DFT results

crystal  symmetry  system  functional  remark  average DOS within approximately ±0.2 eV of the Fermi level [states/eV per atom]
MoAl(100) surface  No. 129  4.8 Å thick  HSEsol  -  0.590
RhO2  Pa-3  (111) surface, 8.3 Å film  GGA-PBEsol  -  0.750
tungsten mononitride(110) surface  No. 221  12.5 Å thick  rMS-RPBEl  -  0.436
Sr4Cu2Al3  C2/m  (110) surface, 11.7 Å film  BEEF-vdW  -  0.697
Sr2P(001) surface  No. 227  9.3 Å thick  optB88-vdW  -  0.571
Mn2Fe(100) surface  No. 12  4.3 Å thick  GGA-PBEsol  -  1.588
LaRhNiSnSb(100) surface  No. 129  8.8 Å thick  HSE12s+SOC  doubtful  0.357
NbMoN2  No. 194  -  HSE  -  0.188